Calculated properties

When AlZnCu$_{4}$TiSc (space group P4/mmm, #123) is calculated with r2SCAN meta-GGA, the reflectance trough wavelength is 490 nm and the reflectance at the dip minimum is 36 %.